Q: What does HISS give for ZrSc17As6P9S3 (P1, no. 1)?
A: The density of states within about 0.4 eV of the Fermi level is 0.178 states/eV per atom.

Task: estimate the PBEsol result for cobalt at the ruthenium position (Co_Ru) in CaRuGa2 (R-3m, no. 166) (1 in 8).
Answer: density of states within about 0.4 eV of the Fermi level 0.494 states/eV per atom